DFT (r2SCAN) predicts that ScFeRhSi2 (I-4m2) has a N_3d(E_F) of Sc in states/(eV·Sc atom) of 0.49, a N_3d(E_F) of Fe in states/(eV·Fe atom) of 0.96, a N_4d(E_F) of Rh in states/(eV·Rh atom) of 0.22 and a N_3p(E_F) of Si in states/(eV·Si atom) of 0.12.